DFT results

monoclinic InGa$_{2}$AsSb$_{2}$ [Pm], V$_\text{In}^{0}$ defect (next to 1 As and 3 Sb), relative to the pure elements, supercell of 24 atoms by PBEsol+D3(BJ) (remark: doubtful: it includes the strain energy of another functional's geometry) → formation energy 2.06 eV
triclinic MoOBr$_{3}$Cl [P1] by rev-vdW-DF2 → formation energy -1.14 eV per atom
tetragonal Ag$_{5}$Cu [P4/mmm], V$_\text{Cu}^{0}$ defect, supercell size: 24 atoms by r2SCAN+SOC → density of states within about 0.4 eV of the Fermi level 0.270 states/eV per atom
cubic Sc$_{2}$Co$_{6}$B [Fm$\bar{3}$m], V$_\text{Sc}^{0}$ defect, relative to the pure elements, supercell of 36 atoms by SevenNet-l3i5 (machine-learned potential) → formation energy 3.11 eV
tetragonal Na$_{2}$CdGeSe$_{4}$ [I$\bar{4}$], V$_\text{Na}^{0}$ defect (site 1 of 2), relative to the pure elements, supercell of 32 atoms by r²SCAN (remark: doubtful: it includes the strain energy of another functional's geometry) → formation energy 3.12 eV
tetragonal Au$_{5}$Ag$_{4}$Ge [P4/mmm] by r2SCAN+rVV10 → density of states within about 0.2 eV of the Fermi level 0.302 states/eV per atom
CaTiO3 [R-3], (10-11) surface, 17.4 Å film by PET-OMAD-S (machine-learned potential) → surface energy 0.99 J/m²
monoclinic V$_{7}$W$_{2}$Mo$_{2}$ [C2/m], (100)-oriented surface, thickness t = 16.2 Å by r²SCAN → surface energy 3.22 J/m²
hexagonal V$_{4}$AuAlC$_{2}$ [P$\bar{6}$m2], (11$\bar{2}$0)-oriented surface, thickness t = 4.3 Å by r²SCAN → mean distance to the nearest neighbour 2.115 Å, distance between the film's outermost nuclei 3.366 Å, shortest distance between two atoms 1.912 Å
orthorhombic HfRuNiZn [Pmmm], Ti$_\text{Hf}$ defect, with 12.5% titanium by GGA-PBEsol → density of states within about 0.4 eV of the Fermi level 0.273 states/eV per atom
tetragonal YPt$_{2}$Cu [I4/mmm], Ta$_\text{Y}$ defect, sublattice concentration 1/8 by r²SCAN → density of states within about 0.4 eV of the Fermi level 0.326 states/eV per atom
orthorhombic Si$_{4}$Ge$_{3}$Sn [Pmm2], V$_\text{Ge}^{0}$ defect (site 1 of 2), supercell size: 32 atoms by r²SCAN → mean outward shift of the defect site's first shell of neighbours -0.656 Å, largest shift of a host atom 2.471 Å